HfOsP (space group P-62m)
functional: r2SCAN
remark: not checked against measurements; the lattice has imaginary phonons at 295 K in one or more functionals
share of the projected density of states at the Fermi level (Hf s orbitals): 1 %
share of the projected density of states at the Fermi level (Hf p orbitals): 1 %
share of the projected density of states at the Fermi level (Hf d orbitals): 42 %
share of the projected density of states at the Fermi level (Os s orbitals): 2 %
share of the projected density of states at the Fermi level (Os p orbitals): 2 %
share of the projected density of states at the Fermi level (Os d orbitals): 39 %